DFT results

Compound	Symmetry	Theory	Result
C2 Cs1 O6 Y1	R3̄m	HSE06	cell volume per atom 16.2 Å^3/atom
Na2RuGaH6	Fm-3m	a learned potential, on a structure that the potential relaxed and DFT didn't	mean atomic volume of the structure optimised with a machine-learned potential and not with DFT 9.17 Å^3/atom; ΔEf with both energy and relaxation from an ML potential instead of DFT -0.046 eV per atom; machine-learned force field energy above the hull of competing phases (MLFF-optimised geometry, not optimised by DFT) 210 meV/atom
Cu3 Se4 Ti1 Tl1	P4̄3m	r2SCAN+rVV10	total magnetic moment per atom 0.00 μB/atom
Hf1 Mg1 N2	I4₁/amd	HSE06	calculated energy gap 1.80 eV